Simulation summary

With DFT (PBEsol), we obtain for TiIrSi2(0 1 0) surface in P21/m, no. 11 (8.0 Å thin film) a density of states within about 0.2 eV of the Fermi level of 0.625 states/eV per atom.
Calculations on Co_Pd in Na2PdC2 in P-3m1, no. 164 (1 in every 6 substituted) with DFT (PBEsol) yield a net spin moment of the cell of 1.013 μB and a largest spin moment on one atom of 1.299 μB.